Simulation summary

When an MFM capacitor of tetragonal (P4mm) PbZr0.5Ti0.5O3 (001) with its Rh-terminated RhAl(001) top and bottom electrodes shorted (16 cation planes thick, ending in (Zr,Ti)O2 below and PbO above, ordered alloy, CsCl-type RhAl strained to fit the film, abrupt single-domain model, polarized away from the top interface, at the interface that the polarization points toward) is calculated with r2SCAN+rVV10 (remark: not checked against measurements; the electrode is strained by up to 5.2%), the interfacial Zr–Rh contact density (Zr in the film, Rh in the electrode) is 12.6 per nm², the smallest interatomic separation between film-side Zr and electrode-side Rh is 2.75 Å, the mean interfacial bond length between film Zr and electrode Rh is 2.76 Å, the interfacial Zr–Al contact density (Zr in the film, Al in the electrode) is 3.1 per nm², the smallest interatomic separation between film-side Zr and electrode-side Al is 3.33 Å and the mean interfacial bond length between film Zr and electrode Al is 3.33 Å.